[r²SCAN + transition-state theory] oxygen vacancy in amorphous Ga–Zn–O (Ga:Zn = 1:2), 156-atom sample no. 6 (remark: a learned potential made the glass; not checked against measurements): log10 of the defect diffusion coefficient in cm²/s for charge state +2 at 100 °C = -16.3, log10 of the defect diffusion coefficient in cm²/s for charge state +2 at 200 °C = -13.0, log10 of the defect diffusion coefficient in cm²/s for charge state +2 at 300 °C = -11.0, log10 of the defect diffusion coefficient in cm²/s for charge state +2 at 400 °C = -9.6
[r²SCAN+rVV10] bare W(110), reaction MoOCl4 → MoOCl3* + Cl* at a full inhibitor layer of trimethoxy(propyl)silane (bound by Si(nPr)(OMe)3 → SiC5H13O2* + CH2O* + ½ H2; 2.0 per nm²), less one molecule per cell,, 1.48 nm² cell (remark: not checked against measurements; an unconfirmed saddle; other bonds change too; the reference layer relaxed to a lower form): ETS − E(separated reactants) = -6.51 eV, reaction barrier from the adsorbed state = 0.04 eV
[ωB97M-V/SMD//B3LYP-D4] HF₂⁻-induced silicon–oxygen bond cleavage in SiF₃–OB(OH)₃⁻ (a molecular model of borosilicate glass) in aqueous medium, 3 further explicit waters, etchant at 1 mol/L, associative path (remark: this method missed its lab check; continuum solvation is poor at so high a charge): ΔG(separated reactants → reactant complex) at 25 °C = 28.7 kJ mol⁻¹, ΔG of TS1 for Si-F bond formation at 25 °C with respect to the separate reactants = 34.0 kJ mol⁻¹, ΔG of the first intermediate (adduct) vs. separated reactants at 25 °C = -8.7 kJ mol⁻¹, Gibbs free energy of TS2 (Si–O bond formation with H transfer) relative to the separated reactants at 25 °C = 16.3 kJ mol⁻¹, free energy of intermediate 2 (an adduct) with respect to the isolated reactants at 25 °C = -6.3 kJ mol⁻¹, relative Gibbs energy of the third transition state (hydrogen transfer, 25 °C, separated reactants = 0) = -4.5 kJ mol⁻¹
[optB88-vdW//rev-vdW-DF2] Si-terminated HfSi(210) (unit cell with b < c < a) with an adsorbed layer of CH₃, 1.07 nm² cell (remark: not checked against measurements): mean adsorption energy per adsorbate at 0.9 per nm² (negative values mean binding) = -1.88 eV, mean adsorption energy per adsorbate at 1.9 per nm² (negative values mean binding) = -1.93 eV, mean adsorption energy per adsorbate at 3.7 per nm² (negative values mean binding) = -1.95 eV, mean adsorption energy per adsorbate at 5.6 per nm² (negative values mean binding) = -1.93 eV, mean adsorption energy per adsorbate at 7.5 per nm² (negative values mean binding) = -1.86 eV, mean adsorption energy per adsorbate at 9.4 per nm² (negative values mean binding) = -1.73 eV
[detailed balance with unit sticking on RPBE//rev-vdW-DF2] C₂H₂ on the Mo/Si-terminated (110) surface of tetragonal MoSi₂ (remark: the same calculation in rev-vdW-DF2 missed its lab check on binding energies): base-10 logarithm of the desorption rate constant in s⁻¹ at 200 °C = -7.5, base-10 logarithm of the desorption rate constant in s⁻¹ at 300 °C = -3.2, base-10 logarithm of the desorption rate constant in s⁻¹ at 400 °C = -0.1
[binary-encounter-Bethe (BEB) theory on Hartree-Fock orbitals with an ωB97M-V threshold] gaseous InMeBr, name: bromo(methyl)indium (remark: not checked against measurements): total electron ionization cross section at 50 eV = 11.1 Å², total electron ionization cross section at 70 eV = 11.3 Å², total electron ionization cross section at 100 eV = 10.8 Å², total electron ionization cross section at 200 eV = 8.43 Å², total electron ionization cross section at 500 eV = 4.97 Å², total electron ionization cross section at 1000 eV = 3.03 Å²
[HSE06 on r²SCAN+rVV10 geometries] a 5-layer stack of BN in Ab Bc Cb Ba Ab stacking, sites lettered from the bottom, anions in capitals (remark: not checked against measurements): theoretical band gap = 5.40 eV
[transition-state theory on rev-vdW-DF2//r²SCAN+rVV10] NH₂/NH-terminated amorphous Si₃N₄ (4.3 NH₂/nm², 4.3 NH/nm²), MoO2Cl2 adsorbed on a full inhibitor layer of acetylacetone (enol) (bound by Hacac + NH2* → C5H7O2* + NH3; 3.4 per nm²), 1.16 nm² cell, gas at 10 Pa (remark: not checked against measurements; one patch of a glass that a learned potential made; the slab has a lower form; with estimated vibrations): log₁₀ of the equilibrium fractional surface coverage of the undissociated molecule at 400 °C, reactions excluded = -7.9
[ωB97M-V/SMD//B3LYP-D4] intermediate in the aqueous cleavage of the Si-Br bond of Si(SiH3)3-Br (a cluster model of silicon after a halogen's etch) by HF, 1 further explicit water, etchant at 1 mol/L, associative path; at this point: adduct: Wiberg bond index (WBI) for the Si-Br bond to the departing group = 0.31, IAO partial charge of the central Si = 0.39 e, IAO partial charge of the leaving bromine atom = -0.66 e, Wiberg bond index of the newly formed Si–F bond = 0.40
[r²SCAN+rVV10] SiMe(NMe2)3 adsorbed on bare Cu(111), coverage 1.14 per nm², intact: Bader net charge on the adsorbed molecule or its fragments = 0.01 e, adsorbate-induced work-function shift, Δφ = -2.06 eV
[HSE06-D3(BJ)//r²SCAN+rVV10 with a CCSD(T) cluster correction] α-quartz SiO2(0001) with 9.7 F per nm², etch step (*O)2SiF2 + CH3F(g) → (*O)SiF3 + *OCH3 (CH3F breaking the Si-O back bond), 1.44 nm² cell (remark: r2SCAN+rVV10 missed its lab check on barriers): activation energy Ea with respect to the adsorbed reactant state = 3.03 eV, relative TS energy (separated reactants = 0) = 2.85 eV, reverse barrier = 2.38 eV, overall Ea (max. rise from any state to a later state) = 3.03 eV
[DFT-r2SCAN] substitutional La at the Hf site in an amorphous HfO₂ stack between TiN(001) electrodes, 8.5 Å from the electrode's outer plane at interface 2, in the amorphous HfO2, at a site bonded to 6 O, 8.6×10¹³ per cm² (remark: one site in one model; not checked against measurements): defect formation energy (DFE) at the electrode's EF, w.r.t. La(dhcp) and Hf(hcp) = -0.67 eV